Simulation summary

HSE06 hybrid DFT run on oxygen vacancy near the a-ZrO₂/a-Al₂O₃ interface, 1.1 Å from interface 2 in a-Al₂O₃, coordinated by 2 Al and 1 Zr (remark: one site in one model; shallow levels aren't counted; a lower structure may be missing) finished: lowest-formation-energy charge state with the Fermi level at the valence band edge of amorphous ZrO₂ = 2 e, stable charge q with the Fermi energy at the amorphous ZrO₂ conduction-band edge = 0.00 e
TASK run on interstitial H near the interface of amorphous ZrO2 on amorphous SiO2, 1.3 Å into the amorphous SiO2 from interface 1, bonded to 1 O at charge +1, bonded to 1 Si at charge -1 (remark: one site in one model; shallow levels aren't counted; its depth differs with its charge) finished: lowest-formation-energy charge state with the Fermi level at the valence band edge of amorphous ZrO₂ = 1 e, stable charge q with the Fermi energy at the amorphous ZrO₂ conduction-band edge = -1 e